{"formula": "CdO", "sg": "No. 176", "xc": "r²SCAN", "nearest neighbours (Cd–O) [Å]": 2.12}
{"formula": "ScZrAl₂", "sg": "No. 51", "xc": "r²SCAN", "nearest neighbours (Al–Al) [Å]": 2.72, "nearest neighbours (Sc–Al) [Å]": 2.99, "nearest neighbours (Zr–Al) [Å]": 2.99}
{"formula": "Li₃Ra₂TaN₄", "sg": "No. 15", "xc": "r²SCAN", "nearest neighbours (Ta–N) [Å]": 1.96, "nearest neighbours (Li–N) [Å]": 2.00, "nearest neighbours (Ra–N) [Å]": 2.88}
{"formula": "Sc4Rh2Pd", "sg": "R-3m", "xc": "r²SCAN", "nearest neighbours (Sc–Rh) [Å]": 2.74, "nearest neighbours (Sc–Pd) [Å]": 2.81}
{"formula": "Na(N₂H₄)₂(BH₄)", "sg": "No. 9", "xc": "r²SCAN", "nearest neighbours (N–H) [Å]": 1.02, "nearest neighbours (B–H) [Å]": 1.22, "nearest neighbours (Na–H) [Å]": 2.37}
{"formula": "Dy2(SO3)2(SO4)·2H2O", "sg": "C2/c", "xc": "r²SCAN", "nearest neighbours (H–O) [Å]": 0.97, "nearest neighbours (S–O) [Å]": 1.47, "nearest neighbours (Dy–O) [Å]": 2.29}
{"formula": "LiUI₄Cl₂", "sg": "No. 5", "xc": "r2SCAN+rVV10", "nearest neighbours (Li–Cl) [Å]": 2.40, "nearest neighbours (U–Cl) [Å]": 2.56, "nearest neighbours (Li–I) [Å]": 2.80, "nearest neighbours (U–I) [Å]": 2.88}
{"formula": "Ce₂SmY₃N₆", "sg": "No. 12", "xc": "r²SCAN", "nearest neighbours (Y–N) [Å]": 2.45, "nearest neighbours (Ce–N) [Å]": 2.50, "nearest neighbours (Sm–N) [Å]": 2.52}
{"formula": "Sr₂Pt₃Ge", "sg": "No. 166", "xc": "r²SCAN", "nearest neighbours (Pt–Ge) [Å]": 2.69, "nearest neighbours (Sr–Pt) [Å]": 3.14}
{"formula": "Ag₄NiF₇", "sg": "No. 2", "xc": "r2SCAN+U", "nearest neighbours (Ni–F) [Å]": 1.93, "nearest neighbours (Ag–F) [Å]": 2.18}
{"formula": "Cs₄RbCl₅", "sg": "No. 71", "xc": "r2SCAN+rVV10", "nearest neighbours (Rb–Cl) [Å]": 3.30, "nearest neighbours (Cs–Cl) [Å]": 3.42}
{"formula": "Ba₂Pt₇Zn₁₂", "sg": "No. 174", "xc": "r²SCAN", "nearest neighbours (Pt–Zn) [Å]": 2.47, "nearest neighbours (Ba–Zn) [Å]": 3.24, "nearest neighbours (Ba–Pt) [Å]": 3.33}
{"formula": "C₁₂H₁₅NO", "sg": "No. 4", "xc": "r2SCAN+rVV10", "nearest neighbours (C–H) [Å]": 1.08, "nearest neighbours (C–N) [Å]": 1.16, "nearest neighbours (C–O) [Å]": 1.21, "nearest neighbours (C–C) [Å]": 1.33}
{"formula": "VSn", "sg": "No. 191", "xc": "r²SCAN", "nearest neighbours (V–Sn) [Å]": 2.76, "nearest neighbours (V–V) [Å]": 2.76}
{"formula": "Ir₃Te₄Se₂", "sg": "No. 12", "xc": "r²SCAN", "nearest neighbours (Ir–Se) [Å]": 2.48, "nearest neighbours (Ir–Te) [Å]": 2.61}
{"formula": "TiCuAl", "sg": "P-62m", "xc": "r²SCAN", "nearest neighbours (Cu–Al) [Å]": 2.45, "nearest neighbours (Ti–Cu) [Å]": 2.65}
{"formula": "SrZn₂InGa", "sg": "No. 107", "xc": "r²SCAN", "nearest neighbours (Zn–Ga) [Å]": 2.57, "nearest neighbours (In–Ga) [Å]": 2.72, "nearest neighbours (Sr–Ga) [Å]": 3.41}
{"formula": "LaNi₂SiH", "sg": "No. 63", "xc": "r²SCAN", "nearest neighbours (Ni–H) [Å]": 1.91, "nearest neighbours (Ni–Si) [Å]": 2.36, "nearest neighbours (La–H) [Å]": 2.64}
{"formula": "La₇AsP₅", "sg": "No. 63", "xc": "r2SCAN+rVV10", "nearest neighbours (La–P) [Å]": 2.85, "nearest neighbours (La–As) [Å]": 3.06}
{"formula": "Mg2Ga3", "sg": "P4/mbm", "xc": "r²SCAN", "nearest neighbours (Ga–Ga) [Å]": 2.54, "nearest neighbours (Mg–Ga) [Å]": 2.81}
{"formula": "CoFeRhS₄", "sg": "No. 91", "xc": "r²SCAN", "nearest neighbours (Co–S) [Å]": 2.22, "nearest neighbours (Rh–S) [Å]": 2.37, "nearest neighbours (Fe–S) [Å]": 2.41}
{"formula": "NbV4In", "sg": "F-43m", "xc": "r²SCAN", "nearest neighbours (V–V) [Å]": 2.47, "nearest neighbours (Nb–V) [Å]": 2.97, "nearest neighbours (V–In) [Å]": 2.98}
{"formula": "GdTaO₄", "sg": "No. 36", "xc": "r²SCAN", "nearest neighbours (Ta–O) [Å]": 1.88, "nearest neighbours (Gd–O) [Å]": 2.26}
{"formula": "NaLiBeF₄", "sg": "No. 62", "xc": "r²SCAN", "nearest neighbours (Be–F) [Å]": 1.53, "nearest neighbours (Li–F) [Å]": 1.99, "nearest neighbours (Na–F) [Å]": 2.22}
{"formula": "Zr3NiIrPtAl3", "sg": "P-6", "xc": "r²SCAN", "nearest neighbours (Ni–Al) [Å]": 2.47, "nearest neighbours (Pt–Al) [Å]": 2.74, "nearest neighbours (Zr–Ir) [Å]": 2.75}
{"formula": "YZrPb", "sg": "No. 129", "xc": "r²SCAN", "nearest neighbours (Zr–Zr) [Å]": 3.11, "nearest neighbours (Y–Pb) [Å]": 3.16, "nearest neighbours (Zr–Pb) [Å]": 3.16}
{"formula": "Sr6Ag2Ga", "sg": "Fmmm", "xc": "r²SCAN", "nearest neighbours (Sr–Ag) [Å]": 3.34, "nearest neighbours (Sr–Ga) [Å]": 3.35}
{"formula": "RbCuMgCl6", "sg": "C2", "xc": "r2SCAN+rVV10", "nearest neighbours (Cu–Cl) [Å]": 2.18, "nearest neighbours (Mg–Cl) [Å]": 2.37, "nearest neighbours (Rb–Cl) [Å]": 3.23}
{"formula": "FeCmTeO₆", "sg": "No. 163", "xc": "r2SCAN+U", "nearest neighbours (Te–O) [Å]": 1.93, "nearest neighbours (Fe–O) [Å]": 2.03, "nearest neighbours (Cm–O) [Å]": 2.38}
{"formula": "SrZnSbH", "sg": "No. 129", "xc": "r²SCAN", "nearest neighbours (Sr–H) [Å]": 2.51, "nearest neighbours (Zn–Sb) [Å]": 2.74}
{"formula": "Y₂ZnSb₄", "sg": "No. 115", "xc": "r2SCAN+rVV10", "nearest neighbours (Zn–Sb) [Å]": 2.65, "nearest neighbours (Sb–Sb) [Å]": 3.02, "nearest neighbours (Y–Sb) [Å]": 3.17}
{"formula": "GdYbSe₃", "sg": "No. 63", "xc": "r2SCAN+rVV10", "nearest neighbours (Yb–Se) [Å]": 2.74, "nearest neighbours (Gd–Se) [Å]": 2.85}